{"compound": "La2SiN2S2", "space_group": "P-1", "method": "r2SCAN+rVV10", "cell volume per atom [Å³ per atom]": 20}